Computed values

compound; space group; system; method; remark; result
BeAg2TiS4; #121; -1% uniaxial strain along [100]; HSE06; -; average volume per atom 20.3 A^3/atom
Cu2InGaS4; I-42m; -; LDA; -; calculated band gap 0.33 eV
AgBi3O6; P2/m; -; LDA; -; calculated minimum direct band gap 0.691 eV
Sr2ScRuO6; #225; -; rSCAN; not the ground state; calculated band gap 0.56 eV
LiBaBO3; #12; -; PBEsol; -; electron effective mass 0.63 m₀
rhombohedral Sb2Te3; #166; -; MACE-MPA-0+D3(BJ) (machine-learned potential); -; lowest optical phonon frequency at Γ (imaginary shown as negative) 55.86 cm⁻¹
Cd2Zn2STe3; P3m1; -; PET-OMAD-S (machine-learned potential); -; "elastic modulus C44 15.94 GPa; isotropic Poisson ratio (VRH) 0.341; longitudinal acoustic velocity (polycrystalline average) 3.493 km/s; S-wave velocity of the polycrystalline material 1.715 km/s; Debye temperature from elastic wave velocities 187.2 K"
GaAl2As3; #119; -1% uniaxial strain along [001]; GFN1-xTB (tight binding); -; "energy relative to the unstrained structure 0.318 meV per atom; tension-positive uniaxial stress -0.466 GPa"
NaGeCl3; #161; -; r2SCAN; -; average volume per atom 29.8 A^3/atom
InAl3P3As; #25; -; LDA; -; calculated band gap 1.31 eV
Sc2H2O2SeS; #6; -; PBEsol; -; average volume per atom 14.8 A^3/atom
AgGaSTe; #24; on the lattice of AgInSTe; GW (G₀W₀@PBEsol); -; calculated minimum direct band gap 0.876 eV